Ba4SnPbBi5 [Pm] by r²SCAN+rVV10+SOC (remark: doubtful: it includes the strain energy of another functional's geometry) → energy of mixing ΔE_mix (reference states: Ba4Sn2Bi5 and Ba4Pb2Bi5, both in space group P2/m) 2.089 meV/atom